one Mn atom on free-standing pristine monolayer h-BN, at 2% biaxial tension, where it lands, in a periodic sheet of 72 atoms by r2SCAN+rVV10 => E_HOMO vs. vacuum level on the side with the atom -4.46 eV, LUMO energy relative to the vacuum level on the atom's side -2.68 eV
isolated Pb atom on substrate-free 1T-SnS2 single layer with a cross-layer S vacancy pair on nearest-neighbour top and bottom sites, where it lands, in a periodic sheet of 46 atoms by r2SCAN+rVV10 => E_HOMO vs. vacuum level on the side with the atom -5.65 eV, LUMO energy relative to the vacuum level on the atom's side -4.65 eV
lone gallium adatom on suspended monolayer 1H-MoSe2 with one oxygen dopant replacing an Se atom of the upper face, where it lands from above, in a periodic sheet of 81 atoms by r2SCAN+rVV10 (remark: the spin state depends on the k-mesh) => E_HOMO vs. vacuum level on the side with the atom -4.06 eV, LUMO energy relative to the vacuum level on the atom's side -3.96 eV
one Cd atom on a free-standing trigonal-prismatic (1H) WSe2 monolayer with two adjacent Se top-bottom pairs missing, where it lands, in a periodic sheet of 77 atoms by r2SCAN+rVV10 => E_HOMO vs. vacuum level on the side with the atom -5.01 eV, LUMO energy relative to the vacuum level on the atom's side -4.34 eV
one Zn atom on free-standing monolayer 1H-WSe2 with O in place of one Se of the upper face, where it lands from above, in a periodic sheet of 81 atoms by r2SCAN+rVV10 => E_HOMO vs. vacuum level on the side with the atom -5.42 eV, LUMO energy relative to the vacuum level on the atom's side -3.79 eV
one Pb atom on a free-standing trigonal-prismatic (1H) MoS2 monolayer with two adjacent S top-bottom pairs missing, where it lands, in a periodic sheet of 77 atoms by HSE06+rVV10 on r2SCAN+rVV10 geometries => E_HOMO vs. vacuum level on the side with the atom -5.91 eV, LUMO energy relative to the vacuum level on the atom's side -4.89 eV
one Pb atom on a free-standing h-BN sheet, one layer thick, with a 21.8° grain boundary built from 5-7 dislocation cores with N-N bonds, where it lands from above, in a periodic sheet of 96 atoms by r2SCAN+rVV10 (remark: the cell has a second, opposite boundary) => E_HOMO vs. vacuum level on the side with the atom -5.02 eV, LUMO energy relative to the vacuum level on the atom's side -2.86 eV
one Hf adatom on free-standing monolayer 1H-MoS2 with one Mo replaced by Re, where it lands, in a periodic sheet of 81 atoms by r2SCAN+rVV10 => E_HOMO vs. vacuum level on the side with the atom -4.49 eV, LUMO energy relative to the vacuum level on the atom's side -4.14 eV